Calculated properties

## Ag₃Zr₂F₁₄ (space group P1̄)
r2SCAN shifted to the HSE06 gap results
refractive index at long wavelengths: 1.74
electronic permittivity: 3.04
refractive index at 589 nm: 1.86
birefringence at long wavelengths: 0.366
birefringence at 589 nm: 0.552
Abbe number: 6.1

## CuScSnSe2S (space group Cmcm)
r2SCAN shifted to the HSE06 gap results
refractive index at long wavelengths: 3.39
electronic permittivity: 11.5
refractive index at 589 nm: 4.13
birefringence at long wavelengths: 0.053
birefringence at 589 nm: 0.138
onset of direct absorption at 1 per μm: 2.20 eV